Ba3HfZr2O9 [P4/mmm] / mBJ (remark: doubtful) / direction-averaged hole mass mh (harmonic mean) 1.504 mₑ
CaMgOS [Pmmm] / SCAN / direction-averaged hole mass mh (harmonic mean) 0.910 mₑ
GeSi2O6 [C2], +2% biaxial strain in the (001) plane, other dimensions held / PBE (remark: doubtful) / direction-averaged hole mass mh (harmonic mean) 3.640 mₑ
Ge5SiN8 [I-4] / PBEsol (remark: doubtful) / direction-averaged hole mass mh (harmonic mean) 1.447 mₑ
B3Sb2As [Imm2] / LDA / direction-averaged hole mass mh (harmonic mean) 0.233 mₑ
SnSi4C5 [I-4m2] / GFN1-xTB (tight binding) / direction-averaged hole mass mh (harmonic mean) 0.791 mₑ / modulus of rigidity (Hill average) 119.7 GPa / Hill-averaged Young's modulus 298.4 GPa / elastic tensor component C11 409.0 GPa / elastic tensor component C12 57.39 GPa
MgCdZn2S4 [P3m1] / PBEsol / direction-averaged hole mass mh (harmonic mean) 0.477 mₑ
Ca3ZnF8 [Cmmm] / PBE (remark: doubtful) / direction-averaged hole mass mh (harmonic mean) 3.773 mₑ